rhombohedral Y3Sc3In2N8 [R-3m], carbon atom occupying a nitrogen lattice site (site 3 of 4), 1 in every 24 substituted
functional: r²SCAN+D3(BJ)-ATM
net magnetic moment of the simulation cell (spin only): 1 Bohr magnetons
maximum spin magnetic moment on a single atom: 0.479 Bohr magnetons